Calculations on FeSi-type OsSi(001) surface in P213, No. 198 (7.1 Å film) with DFT (r2SCAN) yield a work function Φ of 4.89 eV.
Calculations on As1 Co1 Mn1(100) surface in P4/nmm, No. 129 (3.6 Å film) with DFT (PBEsol) yield a work function Φ of 4.56 eV.
With DFT (PBE), we obtain for L11 NiCu(11-20) surface (5.0 Å film) a work function Φ of 4.45 eV.
With WC, we obtain for a film with its surfaces parallel to the (0001) planes of Ir1 Mn3 (about 8 Å thick, with Al for the outermost Mn) a work function Φ of 4.70 eV.